DFT results

Crystal & Symmetry & System & Theory & Bond distance r_In–P (bond with the largest elongation, shear strain 36.8%) [Å] & Bond distance r_In–P (bond with the largest elongation, shear strain 38.5%) [Å] & Bond distance r_In–P (bond with the largest elongation, shear strain 40.2%) [Å] & Bond distance r_In–P (bond with the largest elongation, shear strain 42%) [Å] \\
\hline
indium monophosphide & #216 & ordered alloy formed by replacing 1 out of every 8 In atoms with Mg, In$_7$MgP$_8$ (F$\bar{4}$3m), uncharged cell, pure shear stress on (111) along [11$\bar{2}$], other stresses zero & r2SCAN & 2.660 & 2.674 & 2.695 & 2.725 \\